Simulation summary

* freestanding (100)-oriented monoclinic HfO2 (P21/c) thin film with a thickness of 7 cation layers, bare surfaces: r²SCAN on r²SCAN+rVV10 geometries (remark: not checked against measurements) surface formation energy (mean of both faces) 2.2 J/m2, relative energy ΔE referenced to monoclinic P21/c bulk 529.8 meV per cation, magnitude of the vacuum-level offset between the two faces 0.23 eV
* pristine Cu(111), reaction [C4H9O3P]H* + RuCp2 → [C4H9O3P]Ru(C5H5)* + CpH (RuCp2 = bis(cyclopentadienyl)ruthenium) at a full inhibitor layer of butylphosphonic acid (bound by BuPO3H2 → PC4H10O3* + ½ H2; 5.4 per nm²), 1.48 nm² periodic slab model: r²SCAN+rVV10 (remark: not checked against measurements; from a constrained structure, not a true saddle) apparent activation energy relative to the separated reactants 5.84 eV, activation energy E_a referenced to the adsorbed state 6.29 eV
* gas-phase oxidative addition RhCp + NH3 → RhH(NH2)Cp: PW6B95-D3(BJ)//ωB97X-D3(BJ) (remark: the same calculation in ωB97M-V missed its lab check on activation energies) activation enthalpy ΔH‡ at 298 K for the triplet pathway from isolated reactants 19.0 kJ/mol
* α-quartz silica, Cu in an interstitial position, N↑ − N↓ equivalent to 1 μB at q = 0 and 0 μB at q = -1, higher-lying local minimum at q = 0: DFT-r2SCAN (remark: one charge is never the lowest (negative U); such values missed their lab check) lattice relaxation energy in charge state 0, starting from the relaxed structure of charge state -1 1.05 eV, Huang–Rhys S of the final charge state 0 after a vertical transition at the geometry of charge state -1 35, 1D effective phonon energy ħΩ, charge 0, 0/-1 CCD 22 meV, lattice relaxation energy in charge state -1, starting from the relaxed structure of charge state 0 1.13 eV, Huang–Rhys S of the final charge state -1 after a vertical transition at the geometry of charge state 0 43, 1D effective phonon energy ħΩ, charge -1, 0/-1 CCD 20 meV
* ZnInGaO4 (R3m), Be on Ga's site: DD-RSH-CAM (remark: the host's gap may be too wide; this method missed its lab check) ε(0/−1) − E_v 2.68 eV, E_c − ε(0/−1) 1.79 eV
* rutile-type TiO2 with 1 substitutional Sc on the Ti sublattice and 1 interstitial H per 16-formula-unit cell, energetically most favorable arrangement found, stress-free (P1), referred to the ideal rutile cell with a ≤ b: DFT-PBEsol (remark: not checked against measurements; the rutile cell can't hold a distortion that may lower it) cell length a 4.576 Å, b-axis length 4.652 Å, c-axis length 2.960 Å, volume per f.u. 31.50 Å³, greatest deviation of any interaxial angle from 90° 0.7 degrees
* cleavage of the Si-N bond in Si(NH2)2F-NHSiH3 (a Si3N4 model cluster) by aqueous F⁻, explicit solvation by 4 further H2O, 1 mol dm⁻³ etchant, by an associative mechanism: r²SCAN-D4/SMD//B3LYP-D4 (remark: this method missed its lab check; in ωB97M-V/SMD it lies below a neighboring minimum, so is no barrier from that side) G_rel of the 4th TS (H transfer, 25 °C, zero at separated reactants) 22.7 kJ/mol
* beta-Ga2O3 (C2/m), Si on Ga's site next to a vacancy of Ga, charge -2, on the Ga site with 4 O at 1.84 to 1.87 Å: DFT-r2SCAN (remark: such values missed their lab check) initial-state O 1s core-level shift (CLS) in binding energy vs. pristine bulk, mean over 2 atoms 1.7 Å from the defect centre -1.12 eV, initial-state O 1s core-level shift (CLS) in binding energy vs. pristine bulk, mean over 2 atoms 1.8 Å from the defect centre -1.06 eV, initial-state O 1s core-level shift (CLS) in binding energy vs. pristine bulk, mean over 2 atoms 1.9 Å from the defect centre -1.07 eV, initial-state O 1s core-level shift (CLS) in binding energy vs. pristine bulk, mean over 2 atoms 3.8 Å from the defect centre -2.04 eV
* Si2N2O (disilicon dinitride oxide) (Cmc2_1, #36), O-on-N antisite, charge +1, C1 symmetry, atom: the defect's O, with 3 Si as neighbours: RPBE at r²SCAN's lattice Einstein frequency along the stiffest axis (all other atoms fixed) 635 cm-1
* 2×1-reconstructed (100) face of silicon with one hydrogen atom chemisorbed on every dimer atom, band of the C-C stretch of CH3 bonded to C (mixed with the wag of CH2 bonded to C and Si; one mode per cell) at the reacting site after the step Si-H* + Si(nPr)(OMe)3 → Si-Si(nPr)(OMe)2* + MeOH, slab model with a cell area of 1.2 nm²: rev-vdW-DF2 (remark: not checked against measurements; the product may have lower forms) infrared intensity I_⊥ (per cell, field perpendicular to the surface plane) 0.0 km/mol
* zinc-blende Ge0.5Si0.5, Zr-for-Si substitution, ordered host, charge-neutral defect with zirconium relaxed off-center, defect density 1E20/cm³: r²SCAN + T-matrix and Boltzmann transport (remark: this method missed its lab check; the real, disordered material conducts heat much less well) average phonon-defect scattering rate at 0.5 THz 0.055 ns⁻¹, average phonon-defect scattering rate at 1 THz 1.1 ns⁻¹, average phonon-defect scattering rate at 1.5 THz 8.9 ns⁻¹, average phonon-defect scattering rate at 2 THz 140 ns⁻¹, average phonon-defect scattering rate at 3 THz 140 ns⁻¹, average phonon-defect scattering rate at 4 THz 99 ns⁻¹
* amorphous In-Ga-Zn oxide (In:Ga:Zn = 5:1:6), Zn atom (bonded to 4 O; 3.75 Å from the defect) at an O vacancy (charge +2; the missing O was bonded to 2 In and 2 Zn; nearest metals Zn at 2.3 Å, In at 2.4 Å, Zn at 2.5 Å, In at 2.6 Å and Zn at 3.0 Å): LAK on r²SCAN geometries (remark: such values missed their lab check; a learned potential made the glass) zinc-67 quadrupolar coupling C_Q -17.3 MHz
* hexagonal gallium nitride, complex of a B-for-Ga substitution and F in an interstitial position, ground-state structure at each charge state q: DFT-HSE06 (remark: not checked against measurements) relaxation volume for q = -1, E_F at the VBM 2.2 Å³, relaxation volume of the defect with charge -1, electron chemical potential at the CBM -3.9 Å³, change in formation energy per unit tensile biaxial strain in the (001) plane for charge state -1 with the Fermi level at the valence band maximum 261 meV/%, formation energy change per unit tensile strain under [100] uniaxial stress, q = -1, E_F at the valence band maximum 89 meV/%
* W5Si3 (pentatungsten trisilicide) (I4/mcm, #140), C substituting for W in an off-center position, tungsten site at Wyckoff position 4b: DFT-r2SCAN defect relaxation volume (192-site supercell) -7.0 Å³, d_min(defect–Si) 1.98 Å, Δr(C), displacement of the defect atom from the site centre 1.08 Å, QTAIM charge of the C defect atom -1.62 e
* amorphous In-Ga oxide (In:Ga = 1:1), Ga atom (bonded to 5 O; 2.49 Å from the defect) at interstitial H (charge +1; as a hydroxyl; nearest metals Ga at 2.3 Å, Ga at 2.3 Å, Ga at 2.5 Å, Ga at 2.9 Å and In at 3.2 Å): HSE06 on r²SCAN geometries (remark: such values missed their lab check; a learned potential made the glass) NQCC C_Q for Ga-71 19.9 MHz
* F incorporated interstitially just under the mixed Al–Sc termination of Al3Sc(111), weakest-bound of 9 F_ads per cell (10.3 nm⁻²) taken to its lowest-energy F_sub site ≤ 2.15 Å deep, the rest remaining F_ads: BEEF-vdW on rescaled rev-vdW-DF2 geometries (remark: the same calculation in rev-vdW-DF2 missed its lab check on pure metals; reference state: metastable, as a structure with a displaced host atom lies lower) relative energy vs. surface F 1.30 eV
* the gas-phase dissociation RuCp(allyl) → Ru(allyl) + Cp: PBE0-D3(BJ)//ωB97X-D3(BJ) (remark: not checked against measurements) bond cleavage energy at 0 K 4.28 eV
* 3C-silicon carbide (F-43m, #216), P-for-Si substitution: HSE06 + a hydrogenic model with r²SCAN's band mass (remark: this method missed its lab check) ε(+1/0) − E_v 2.19 eV, E_c − ε(+1/0) 0.04 eV; vs observed: SiC (4H, P63mc): defect level below the conduction band 53 meV (for P, donor, hexagonal site, electrical measurements); SiC (6H, P63mc): defect level below the conduction band 70 meV (for P, donor, one of two levels)
* cyclo[CH(O)CH2CH2CHCHCH]* → chd* + O* on Ru(0001), chd: 1,3-cyclohexadiene: r²SCAN+rVV10//rev-vdW-DF2 (remark: the same calculation in rev-vdW-DF2 missed its lab check) reaction barrier measured from the adsorbed reactant 0.72 eV
* bare cubic TaN(100), distorted, surface Ta atom (bonded to 5 N, and to O of the adsorbate; 0.1 Å below the adsorbate-free surface's top heavy atom; Ta-N 1.96 to 2.72 Å, Ta-adsorbate O 1.92 Å) beside reacted O3 (split into 3 × O (on Ta)), coverage 0.65 per nm²: RPBE ΔSCF on r²SCAN+rVV10 geometries (remark: its lab check passed, but had no case like this; the thin slab distorts; the surface is metastable, as it has a lower form; the slab is probably too thin, so it may be 0.4 eV off; its calibration, in a metal, may not carry over; other products may be lower) Ta 4f7/2 binding energy (referenced to the Fermi level, calibrated to one measured line) 24.09 eV
* Sn adatom on free-standing 1L 1H-WSe2 with one top-face Se atom exchanged for O: r²SCAN+rVV10 (remark: this method missed its lab check) binding energy at the global-minimum site with respect to the free atom, positive if bound 1.15 eV, relative energy of the permeation transition state (reference: isolated atom) 3.82 eV, energy at the most stable site relative to bulk Sn 2.24 eV, energy at the through-sheet saddle point with respect to bulk tin 7.21 eV, energy change from an adatom on the pristine sheet to the most stable site -0.16 eV, energy at the top of the pass-through path measured from the adatom state on the pristine monolayer 4.80 eV
* a 3-atom Pd cluster on hydroxylated α-Al2O3(0001), with 15.3 bridging OH per nm², lowest heaped or upright form: r²SCAN+rVV10 shortest Pd-Pd bond length in the cluster 2.44 Å, minimum distance to surface H atoms 2.17 Å, total Bader charge of the cluster -0.04 e, net spin magnetization of the cluster by Hirshfeld partitioning 0.1 μB, E_adh (vs. isolated cluster at its as-adsorbed geometry, positive if bound) 1.91 eV
* amorphous Ga-Zn oxide (Ga:Zn = 5:1), O atom (neighbours Ga at 1.84 Å (which has 4 O), Ga at 1.85 Å (4 O), Ga at 1.93 Å (3 O); 3.67 Å from the defect) at an O vacancy (charge +1; the missing O was bonded to 3 Ga; nearest metals Ga at 1.8 Å, Ga at 2.1 Å, Ga at 2.6 Å, Ga at 3.1 Å and Ga at 3.1 Å): LAK on r²SCAN geometries (remark: not checked against measurements; a learned potential made the glass; this form is never the stable one in HSE06) ¹⁷O Fermi contact term -58.3 MHz, smallest-magnitude principal value of the ¹⁷O hyperfine tensor -50.2 MHz, ¹⁷O hyperfine principal value (intermediate in magnitude) -50.5 MHz, largest-magnitude principal value of the ¹⁷O hyperfine tensor -74.1 MHz
* HfCp(NMe2)3 adsorbed on bare Rh(111), not dissociated, surface concentration 1.01E14 cm-2: r²SCAN+rVV10 q_ads (Bader, net) 0.23 e, ΔΦ_ads -1.99 eV